Formula  Space group  System  Method  Remark  Result
monoclinic Al5Ni2Ti  P2/m, #10  gallium on the aluminum site (Ga_Al) (site 3 of 4), substitution level 1/20  BEEF-vdW  doubtful: it includes the strain energy of another functional's geometry  substitution energy 0.21 eV
TaW2Mo5  I4/mmm  V substituting for W, 1 in 8  hybrid DFT (HSE06)  -  density of states within about 0.4 eV of the Fermi level 0.380 states/eV per atom